Compound, Space group, Method, Remark, E_form [eV/atom]
Ac3BrO4, P4/mmm, MACE-MPA-0 (machine-learned potential), -, -3.35
AlAs2Ga4Sb3, Cm, HSE, -, -0.33
CdMgO3Zn, P-3m1, r²SCAN+rVV10, -, -1.93
F3O4PSn3, R3, HSE, doubtful: it includes the strain energy of another functional's geometry, -2.07
Cd2HgSTe2, Cm, r²SCAN, -, -0.47
GaSiTa6, Pm-3, GGA-PBEsol, -, -0.20
BaGa2, I4_1/amd, r²SCAN, -, -0.48
Al4NbSc, F-43m, MS1, -, -0.41